DFT results

Crystal; Space group; Theory; Formation energy per atom [eV/atom]
BaPd5Sn3; Cmcm; r²SCAN; -0.6
radium lanthanum silver telluride RaLaAgTe3; Cmcm, orthorhombic; r²SCAN+rVV10; -1.5